Ga–As bond cleavage in Ga(OH)₂(H₂O)-AsH₂ (a cluster model of GaAs) by H₃PO₄ in aqueous solution, no further explicit waters, etchant at 1 mol/L, a path on which the metal first binds the new group
functional: ωB97M-V/C-PCM//B3LYP-D4
remark: this method missed its lab check; includes the metal's uptake of water; the metal may hold too few waters
free energy of the pre-reaction complex with respect to the isolated reactants at 25 °C: -26.4 kJ mol⁻¹
activation free energy from the separated reactants to the first transition state (Ga–O bond formation) at 25 °C: 5.7 kJ mol⁻¹
Gibbs free energy of the first intermediate (bond intact, new non-water ligand on the metal) relative to the separated reactants at 25 °C: -53.8 kJ mol⁻¹
Gibbs free energy of TS2 (3 H transfers) relative to the separated reactants at 25 °C: 31.8 kJ mol⁻¹
second-intermediate free energy referenced to the free reactants (bond not yet broken, entering group other than water bonded to the metal, 25 °C): 2.3 kJ mol⁻¹
Gibbs free energy of the product complex relative to the separated reactants at 25 °C: -13.2 kJ mol⁻¹

bond scission of adsorbed CH₃NHCH that gives CH₃NHC* and H* on nickel (111)
functional: r2SCAN+rVV10//rev-vdW-DF2
remark: the same calculation in rev-vdW-DF2 missed its lab check
barrier height from the adsorbed reactant to the transition state: 0.26 eV

Cu (copper) (Fm3̄m, no. 225), Ti_Cu–S_Cu defect pair, 108-site supercell, pair separation 2.40 Å, lattice-site separation 2.53 Å, 4 common host neighbors
functional: RPBE on rescaled r2SCAN geometries
remark: the same calculation in r2SCAN missed its lab check on indium's pairs in Cu and Ag
binding energy of the complex (positive if association is favoured): 0.366 eV

Ga7 Pd3 (Im3̄m, no. 229), structure optimized with r2SCAN
functional: r2SCAN with spin–orbit coupling + Boltzmann transport with a constant relaxation time
remark: the same calculation in r2SCAN missed its lab check on Hall coefficients for a constant mean free path; the mean Hall coefficient's sign depends on the scattering that is assumed
ordinary low-field Hall coefficient R_H at 295 K (negative for electrons): -0.650 ×10⁻¹⁰ m³/C

Al atom inserted into amorphous SiOCN containing 11% H, charge state +2, ground-state site in each structural model, averaged over models
functional: r²SCAN
remark: this method missed its lab check; the glass is a bond-switching model; charge or spin leaves the guest in some cells
d_min(Al–X), X = any neighbouring atom: 1.80 Å

zinc-blende InP (F-43m), As on P's site, neutral, 1e20 defects/cm³
functional: r2SCAN + T-matrix and Boltzmann transport
remark: this method missed its lab check
mean phonon-defect scattering rate at 0.5 THz (force-constant perturbation only): 0.00065 ns⁻¹
mean phonon-defect scattering rate at 1 THz (force-constant perturbation only): 0.019 ns⁻¹
mean phonon-defect scattering rate at 1.5 THz (force-constant perturbation only): 0.39 ns⁻¹
mean phonon-defect scattering rate at 2 THz (force-constant perturbation only): 6.5 ns⁻¹
mean phonon-defect scattering rate at 3 THz (force-constant perturbation only): 4.1 ns⁻¹

gas-phase protolysis Rh(C2H4)2Cp + HI → Rh(C2H4)2I + CpH
functional: r2SCAN-D4//ωB97X-D3(BJ)
remark: the same calculation in ωB97M-V missed its lab check on activation energies; the saddle lies below the separated products
enthalpy of the singlet transition state relative to the separated reactants at 298 K: 45.7 kJ mol⁻¹

OH⁻ formation from Ta(OH)₂ by gas-phase DEA with loss of neutral Ta(OH)
functional: B2GP-PLYP-D3(BJ)//ωB97X-D3(BJ)
remark: not checked against measurements; a ground state's spin is unsure; spin-contaminated
thermodynamic threshold (T = 0 K): 4.22 eV

AlB2-type scandium diboride (P6/mmm, no. 191), structure optimized with r2SCAN
functional: LAK
ρ₀λ product along a (constant mean free path approximation): 10.2 ×10⁻¹⁶ Ω m²
(ρ₀λ)_c, constant mean free path: 12.0 ×10⁻¹⁶ Ω m²
ρ×λ figure of merit (constant mean free path, from the isotropic average of the conductivity tensor): 10.8 ×10⁻¹⁶ Ω m²

clean p(2×2)-reconstructed Si₀.₅Ge₀.₅(100) surface with asymmetric dimers, surface Si atom (bonded to 2 Si and Ge, and to I of the adsorbate; 0.6 Å below the adsorbate-free surface's top heavy atom) beside reacted SiH2I2 (split into H2ISi (on Ge and Si) and I (on Si)), areal coverage of 0.82 per square nanometer
functional: r2SCAN+rVV10
remark: one random arrangement of the alloy; other products may be lower
internuclear distance of the silicon-silicon bond: 2.36 Å
internuclear distance of the silicon-germanium bond: 2.47 Å
substrate–adsorbate bond distance d(Si–I): 2.49 Å

asymmetric 52.2° grain boundary (3 -4 0)/(2 -11 10) (Σ75) in CsCl-type RuAl
functional: r²SCAN
remark: not checked against measurements
GB energy: 1.7 J m-2

isolated system of one neutral fluorine atom and one neutral manganese atom, most stable electronic state found within the spin-unrestricted approach
functional: scalar-relativistic r2SCAN
⟨S²⟩(R = 0.9 Å): 0.00
⟨S²⟩(R = 1 Å): 6.00
⟨S²⟩(R = 1.1 Å): 6.00
⟨S²⟩(R = 1.2 Å): 6.04
⟨S²⟩(R = 1.3 Å): 6.09
⟨S²⟩(R = 1.4 Å): 6.20

process SiO₂(g) + e⁻ → SiO(g) + O⁺(g) + 2e⁻
functional: r2SCAN-D4//ωB97X-D3(BJ)
remark: not checked against measurements
thermodynamic threshold (T = 0 K): 18.27 eV

Mo₃Si (trimolybdenum silicide) (Pm3̄n, no. 223), (111) facet, outer planes as cut: Mo3/Si/Mo3/Si at depths of 0.0/0.7/1.4/2.1 Å
functional: rev-vdW-DF2
remark: not checked against measurements
surface energy σ (at mid-range chemical potentials): 3.4 J m-2
surface energy σ (Si-poor limit): 3.4 J m-2
surface energy σ (Si-rich limit): 3.4 J m-2

Li/V co-doped rocksalt AlN with 16.7% Li and 16.7% V on the cation sites, no applied stress, one SQS realization with cell contents Al₃₂Li₈V₈N₄₈
functional: r2SCAN+rVV10
effective number of nearest neighbors of Al: 5.8
average bond distance of Al to its bonded neighbors: 2.016 Å
effective number of nearest neighbors of V: 4.3
average bond distance of V to its bonded neighbors: 1.891 Å
effective number of nearest neighbors of Li: 5.9
average bond distance of Li to its bonded neighbors: 2.101 Å

MoSi₂ (moly disilicide), (1 1 1̄)-oriented surface, C11b structure, unreconstructed, vicinal to (110), second lowest-energy edge termination in PBEsol at midway chemical potentials, whose least coordinated atom is Si with 5 neighbours, stoichiometric
functional: r2SCAN+rVV10 on rescaled PBEsol geometries
remark: not checked against measurements
surface energy σ: 2.8 J m-2

Ca-doped wurtzite ZnO with Ca on 25% of cation sites, stress-free, one Zn₃₆Ca₁₂O₄₈ SQS, homogeneous ferroelectric reversal along the path through the layered-hexagonal nonpolar reference
functional: HSE06 on r2SCAN+rVV10 geometries
remark: not checked against measurements
ferroelectric switching barrier: 90.8 meV per formula unit

monoclinic hafnium dioxide, rhodium incorporated on the hafnium sublattice (RhHf), charge state -1
functional: r²SCAN
remark: such values missed their lab check
initial-state O 1s BE shift vs. pristine bulk (one atom, 2.8 Å from defect center): -0.92 eV
initial-state O 1s BE shift vs. pristine bulk (one atom, 3.4 Å from defect center): -0.16 eV
initial-state O 1s BE shift vs. pristine bulk (one atom, 3.6 Å from defect center): -0.17 eV
initial-state O 1s BE shift vs. pristine bulk (one atom, 5.3 Å from defect center): -0.29 eV
initial-state O 1s BE shift vs. pristine bulk (one atom, 5.5 Å from defect center): -0.28 eV

hydrogen transfer from adsorbed CH₂CHC to the Si-terminated HfSi(210) surface (b < c < a setting) to form adsorbed CHCHC
functional: harmonic transition-state theory on optB88-vdW//rev-vdW-DF2
remark: the same calculation in rev-vdW-DF2 missed its lab check on barriers
200 °C forward rate constant, log10(k/s⁻¹): 2.1
300 °C forward rate constant, log10(k/s⁻¹): 3.9
400 °C forward rate constant, log10(k/s⁻¹): 5.2
log10 of the reverse rate constant in s⁻¹ at 300 °C, per site at unit coverages: 5.2

hydroxylated wurtzite ZnO(0001) (5.6 bridging OH/nm²), surface O atom (bonded to H and Zn, and to Zn of the adsorbate; 0.6 Å above the adsorbate-free surface's top heavy atom) beside the adsorbed product of the step O-ZnEt* + O3 → O-Zn(OOOEt)* (earlier: ZnEt2 binds at O-H and loses Et as C2H6), areal coverage of 0.92 per square nanometer
functional: r2SCAN ΔSCF on r2SCAN+rVV10 geometries
remark: its lab check passed, but had no case like this; the slab has an unscreened polarization field; the product may have lower forms
final-state term of ΔE_B(O 1s) relative to the substrate peak: 1.17 eV

CoCl₂(101̄4), reaction CoBr* + Cl* + HBr(g) → CoBr2* + HCl(g) at a top Co atom (originally bonded to 5 Cl), 1.49 nm² supercell
functional: ωB97M-V//r2SCAN+rVV10
remark: not checked against measurements
reaction energy for uptake of the ligand: -0.12 eV

adsorbed HCHO on Co/Si-terminated CoSi(100)
functional: RPBE//rev-vdW-DF2
remark: the same calculation in rev-vdW-DF2 missed its lab check
adsorbate binding energy (negative = attractive): -0.81 eV
formation energy w.r.t. CH₄(g) + H₂O(g) + H₂(g): 1.56 eV

O vacancy with added NH near the a-SiO₂/a-InGaZnO₄ interface, in the amorphous InGaZnO₄, 0.8 Å away from interface 1
functional: r²SCAN
remark: one site in one model; shallow levels aren't counted; includes a wider rearrangement of the stack
stable charge state at the a-InGaZnO₄ VBM: 2 e
most stable charge state when E_F lies at the CBM of a-InGaZnO₄: 0.00 e

gas-phase reaction TaCl4(hmds) → TaCl4 + hmds, hmds: bis(trimethylsilyl)amido
functional: a collision-limit estimate on ωB97M(2)//PBE0-D3(BJ)
remark: not checked against measurements
upper bound on log10(k∞/s⁻¹) at 200 °C: -20.8
upper bound on log10(k∞/s⁻¹) at 300 °C: -13.3
upper bound on log10(k∞/s⁻¹) at 400 °C: -8.2